DFT results

formula  case  functional  remark  result
(0001) surface of β-Si3N4 covered with NH2 (6.0 nm⁻²) and NH (6.0 nm⁻²)  reaction N-GaMe2* + N2H4 → N-GaMe(NHNH2)* + CH4 (co-reactant's ligand exchange; following N-H* + GaMe3 → N-GaMe2* + CH4; the grafted Ga is bonded to one N and one NH2 of the surface), 1.50 nm² cell  r2SCAN+rVV10  not checked against measurements  E_ads before reaction (negative = bound) -0.58 eV; E_rxn (non-interacting reactants to non-interacting products) -0.67 eV; ΔE_rxn (separated reactants → separated products, best site found) -1.16 eV; energy change on going from infinitely separated reactants to surface-bound products, before any desorb -0.85 eV; ΔE_des (gaseous product) 0.18 eV
α-cristobalite SiO2(101) surface with 4.9 single silanol groups/nm²  reaction O-Zr(NMe2)3* + H2S → O-Zr(NMe2)2(SH)* + HNMe2 (co-reactant's ligand exchange; following O-H* + Zr(NMe2)4 → O-Zr(NMe2)3* + HNMe2; the grafted Zr is bonded to one O and one OH of the surface), 1.63 nm² cell  rev-vdW-DF2//r2SCAN+rVV10  not checked against measurements; the starting surface has a lower form  E_ads before reaction (negative = bound) -0.51 eV; E_rxn (non-interacting reactants to non-interacting products) -0.06 eV; ΔE_rxn (separated reactants → separated products, best site found) -0.46 eV; energy change on going from infinitely separated reactants to surface-bound products, before any desorb -1.00 eV; ΔE_des (gaseous product) 0.94 eV
otherwise H-passivated Si(001)-2×1 surface with rebonded SB steps  reaction SnH4(g) → SnH3* + H* (dissociative adsorption) at the two atoms of the upper terrace's last dimer (bare Si and bare Si), 4.73 nm² cell  HSE06-D3(BJ)//r2SCAN+rVV10  not checked against measurements  reactant adsorption energy (negative if bound) -0.50 eV; energy of the product relative to the separated reactants -2.67 eV
hydrogen-covered germanium (111) surface  reaction GeCl2(g) + H* → GeHCl2* (insertion in a surface bond) at a surface Ge atom, 1.25 nm² cell  HSE06-D3(BJ)//r2SCAN+rVV10  not checked against measurements  reactant adsorption energy (negative if bound) -0.67 eV; energy of the product relative to the separated reactants -1.33 eV